Calculated properties

## tetragonal Hf₃Te₂(001)/trigonal HfS₂(0001) interface
r²SCAN+rVV10 with HSE06 band edges results
remark: this method failed a lab check: a barrier's change between two metals on one substrate
electron barrier: 0.246 eV
hole barrier: 1.60 eV

## Tl(0001) bonded to Al-terminated Ti₂AlC(0001)
r²SCAN+rVV10 results
work of separation: 1.17 J/m²
work of adhesion (at most twice the metal's surface energy): 0.938 J/m²
contact angle: 0 degrees
spacing: 2.62 Å

## Pm-3m HfIr3(100) on Pm-3m ZrIr3(100), fit 2
r²SCAN+rVV10 results
work of separation: 7.19 J/m²
shortest distance across: 2.77 Å
contact potential: -0.279 eV

## Rh(111) bonded to SrMoO₄(001)
r²SCAN+rVV10 with HSE06 band edges results
electron barrier: 1.31 eV

## ZnSe/GaAs heterostructure (substrate: Ge(110))
HSE06 + SOC results
hole barrier from the first layer into the second: -0.956 eV
theoretical first layer's gap: 2.32 eV
theoretical second layer's gap: 1.31 eV
expt.: the interface of GaAs with ZnSe: valence band offset = 1 eV (in size, film, (001) face, Ga-rich interface, Ga/As XPS intensity ratio 1.5)

## amorphous Be2Ga2O5 on GaN
r²SCAN with hybrid band edges results
remark: a learned potential made the glass; this method failed a lab check: barrier for electrons
electron barrier: 1.45 eV

## Fddd TiGe2(010) on P-3m1 CaI2(0001)
r²SCAN+rVV10 results
shortest distance across: 3.62 Å
interface dipole: 0.393 eV

## HfS₂/MoSeS van der Waals heterostructure
r²SCAN+rVV10 results
binding energy: 15.5 meV/Å²
spacing: 3.34 Å
interface dipole: -0.00278 eV

## P63mc GaN(10-10) on 6H SiC(0001)B
r²SCAN+rVV10 results
work of separation: 3.13 J/m²
shortest distance across: 1.59 Å

## tetragonal Pd₄Se(100)/tetragonal InGaP₂(100) [zincblende (110)] interface
r²SCAN+rVV10 with HSE06 band edges results
remark: this method failed a lab check: a barrier's change between two metals on one substrate
electron barrier: 0.931 eV
hole barrier: 0.850 eV

## film of cubic ScS(100) on cubic TiN(100)
r²SCAN+rVV10 results
work of separation: 1.03 J/m²
shortest distance across: 2.22 Å
contact potential: -0.125 eV

## film of orthorhombic Cs₂P₃(001) on hexagonal MoSe₂(0001), lattice match 2
r²SCAN+rVV10 results
work of separation: 0.287 J/m²
shortest distance across: 3.58 Å
interface dipole: -3.02 eV